Computed values

| compound | symmetry | theory | V/N [Å^3/atom] |
|---|---|---|---|
| orthorhombic V2Al3 | #63 | r2SCAN | 14.4 |
| rhombohedral Be3HgTe3S | #160 | r2SCAN | 23.3 |